Calculated properties

Formula; System; Theory; Remark; Result
Mo(110)/double-layer graphene coincidence interface containing Ag; interfacial area of 1.12 nm² per solute, 16:22 surface-cell matching, rotated 6.2°, strains of -0.1% and -2.6% applied to the graphene; r2SCAN+rVV10; "not checked against measurements; an idealized interface, with no sites tried inside the graphene"; free-surface segregation energy from a substitutional site in bulk Mo (negative if bound) (solute on the graphene fracture surface) 0.87 eV
In at the coincidence interface of Mo(110) with Ti-terminated TiN(111); one solute atom per 0.98 nm², matched at 14:13 surface cells, rotated by 0.8°, TiN strained by 0.2% and -2.7%; DFT-r2SCAN; "not checked against measurements; an idealized interface, with no sites tried inside the TiN"; free-surface segregation energy of a solute from a substitutional site in bulk Mo to the Mo fracture surface (negative if bound) -2.19 eV